TiF4 adsorbed on the hydroxylated anatase TiO2 (001) surface (4.7 terminal OH nm⁻²), associative (non-dissociative) adsorption at 0.78 nm⁻² | RPBE-D3//r2SCAN+rVV10 (remark: not checked against measurements; partly dissociated, with a bond stretched by over 18%; the real surface's reconstruction is left out) | adsorption energy (negative if bound) -0.47 eV